Simulation summary

crystal	space group	system	theory	remark	result
Pd2Si (palladium silicide)	P-62m	Hf diffusion via vacancies, on Pd's site, paired with a vacancy of Pd	RPBE on r2SCAN geometries	the same calculation in r2SCAN missed its lab check; the whole cell distorts, so it may depend on the cell's size	activation energy of diffusion at a fixed vacancy concentration 1.16 eV
bare Ta(110)	-	reaction Ti(NMe2)4 → Ti(NMe2)3* + NMe2* (dissociative adsorption), 1.23 nm² cell	r2SCAN+rVV10	this method missed its lab check on barriers	surface reaction barrier from the adsorbed reactant, E_act 0.39 eV; transition-state energy relative to the separated reactants -3.04 eV; reverse activation energy 0.08 eV; effective energy barrier (largest climb from any state to any later state on the path) 0.39 eV